Simulation summary

| compound | symmetry | system | method | remark | result |
|---|---|---|---|---|---|
| Ru-Rh compound RuRh<sub>3</sub> | P6<sub>3</sub>/mmc | - | r2SCAN meta-GGA | - | energy of formation 0.05 eV/atom |
| Rh<sub>3</sub>S<sub>8</sub> (rhodium sulfide) | R-3 | Br<sub>S</sub> (4-fold site), substitution level 1/24 | optB88-vdW | - | density of states within about 0.4 eV of the Fermi level 0.278 states/eV per atom |
| B2 AlIr | - | Ni<sub>Ir</sub>, substitution level 1/16 | GGA-PBEsol | doubtful | density of states within about 0.4 eV of the Fermi level 0.295 states/eV per atom |
| TaRuRhGe | - | (100) film, about 8 Å thick, with Co for the outermost Rh | HSE06 hybrid DFT | - | density of states within about 0.2 eV of the Fermi level 0.354 states/eV per atom |